Calculated properties

Task: estimate the r2SCAN result for the (110) surface of YAu3Ga2 (space group C2/m) (8.5 Å film).
Answer: work function φ 3.95 eV

Q: What does HSE06 give for the (001) La4Ag2O surface (space group I4/mmm) (film 15.1 angstroms in thickness)?
A: The work function φ is 2.25 eV.

Q: What does r2SCAN give for the (10-10) CaPt2In surface (space group P6_3/mmc) (film 7.9 angstroms in thickness)?
A: The work function φ is 3.61 eV.

Q: What does r²SCAN+SOC give for the (100) surface of CaPtCuGa2 (space group I-4m2) (6.2 Å film)?
A: The work function φ is 3.78 eV.

Q: What does HSE06 give for the (101) CoNi2Ga3 surface (space group P4/mmm) (film 10.7 angstroms in thickness)?
A: The work function φ is 4.24 eV.

Q: What does PBEsol give for the (110) ZnAl3 surface (space group P4/mmm) (film 10.0 angstroms in thickness)?
A: The work function φ is 4.39 eV.

Task: estimate the vdW-DF3-opt1 result for the (10-10) Rh2Au3Zn4 surface (space group P-3m1) (film 14.8 angstroms in thickness).
Answer: work function φ 4.88 eV

Task: estimate the r2SCAN result for the (010) VCr5 surface (space group Cmmm) (film 6.0 angstroms in thickness).
Answer: work function φ 4.94 eV

Q: What does r2SCAN give for the (100) MoAl4 surface (space group I4/m) (film 6.5 angstroms in thickness)?
A: The work function φ is 4.69 eV.

Q: What does PBEsol give for the (11-20) Y2ZnGa3 surface (space group P3m1) (film 6.5 angstroms in thickness)?
A: The work function φ is 4.11 eV.

Q: What does LDA give for the (110) Hf4IrAu surface (space group P4/mmm) (film 6.8 angstroms in thickness)?
A: The work function φ is 3.65 eV.

Q: What does r2SCAN give for the (001) YIrO4 surface (space group P2_1/c) (film 10.8 angstroms in thickness)?
A: The work function φ is 4.77 eV.

Task: estimate the HSE06 result for the (001) Ni5Ga6 surface (space group Immm) (film 5.9 angstroms in thickness).
Answer: work function φ 4.72 eV

Q: What does PBEsol give for the (001) CaGa2Sn surface (space group Pnma) (film 11.3 angstroms in thickness)?
A: The work function φ is 4.17 eV.

Q: What does HSE06 give for the (010) Ti3C2O surface (space group C2/m) (film 4.5 angstroms in thickness)?
A: The work function φ is 3.26 eV.

Q: What does PBEsol give for neutral V_Sb (site 3 of 3) in a sheet of BiSb3SeTe5 (supercell size: 20 atoms) (remark: doubtful)?
A: The work function φ is 4.37 eV.